Calculated properties

Task: estimate the r2SCAN+rVV10//rev-vdW-DF2 result for the reaction cyclo[CH(CH3)CH2CH2CH2CH2]* → cyclo[C(CH3)CH2CH2CH2CH2]* + H* on Ru(0001) (remark: the same calculation in rev-vdW-DF2 missed its lab check).
Answer: activation barrier relative to the adsorbed reactant 0.74 eV and apparent activation energy relative to the gas-phase reactant -0.22 eV

Q: What does RPBE//rev-vdW-DF2 give for the reaction SiH4* → SiH3* + H* on Mo(110) precovered with 7.1 F per nm² (1.12 nm² cell) (remark: the layer rearranges into a higher form than its reference, and a lower one may exist; an adsorbed state may be short-lived; it may split as it lands)?
A: The activation barrier relative to the adsorbed reactant is 0.03 eV.